Computed values

AM05 predicts that Pb$_3$SrNb$_2$O$_9$ (space group P$\bar{3}$m1) (remark: doubtful) has a harmonic mean of the directional hole effective masses of 2.654 mₑ.
MS-PBEl gives LiVOsGe (space group F$\bar{4}$3m) a harmonic mean of the directional hole effective masses of 0.530 mₑ.